First-principles data

compound, symmetry, case, method, remark, result, experimental value
TaSbS5, "I4mm, tetragonal", -, GGA-PBE, -, density of states within about 0.2 eV of the Fermi energy 0.453 states/eV per atom, -
Pt4GeSi3, "Pm, monoclinic", -, PW91, -, density of states within about 0.2 eV of the Fermi energy 0.250 states/eV per atom, -
Sr2MnFeO6, Fm-3m, at 7.5 GPa, GGA-PBEsol, -, density of states within about 0.2 eV of the Fermi energy 0.328 states/eV per atom; spin polarization near the Fermi level 37.71 %; largest on-site spin moment 2.841 μ_B, -
CaBi2Pb, P4/mmm, -, r²SCAN, -, density of states within about 0.2 eV of the Fermi energy 0.522 states/eV per atom; average electron speed at the Fermi level 7.362 10⁵ m/s, -
Sn2ZrCu2Ca, "R3m, rhombohedral", keeping the CaAu2ZrSn2 lattice, GGA-PBE, -, density of states within about 0.2 eV of the Fermi energy 0.237 states/eV per atom, -
Al4Rh, "I4/m, tetragonal", -, GGA-PBE, -, density of states within about 0.2 eV of the Fermi energy 0.350 states/eV per atom, -
Cd2Ru2LaB, "P4/mmm, tetragonal", (001) in-plane biaxial strain of +1.5%, r²SCAN, -, density of states within about 0.2 eV of the Fermi energy 0.572 states/eV per atom; energy relative to the unstrained structure 5.671 meV atom⁻¹; mean in-plane stress (negative in compression) 3.347 GPa, -
rutile-type RuO2, -, -, revPBE, -, density of states within about 0.2 eV of the Fermi energy 0.567 states/eV per atom, -
Hf4NbN5, Immm, -, r2SCAN+rVV10, -, density of states within about 0.2 eV of the Fermi energy 0.336 states/eV per atom, -
L10 MnPt, -, "(110) in-plane biaxial strain of +1%, no out-of-plane cell relaxation", optB88-vdW, not the ground state, density of states within about 0.2 eV of the Fermi energy 0.481 states/eV per atom; average electron speed at the Fermi level 5.504 10⁵ m/s; spin polarization near the Fermi level -33.77 %; largest on-site spin moment 3.819 μ_B; energy relative to the unstrained structure 3.371 meV atom⁻¹; mean in-plane stress (negative in compression) 3.678 GPa, "unstrained MnPt (tetragonal, P4/mmm): ordered moment = 4.3 μB (for Mn, 290 K)"
RuNb3CN2, "I4mm, tetragonal", pressure: 6 GPa, PW91, -, density of states within about 0.2 eV of the Fermi energy 0.556 states/eV per atom, -
PbSiC2, "Pmm2, orthorhombic", pressure: 2 GPa, revTPSS, -, density of states within about 0.2 eV of the Fermi energy 0.306 states/eV per atom; average electron speed at the Fermi level 8.311 10⁵ m/s, -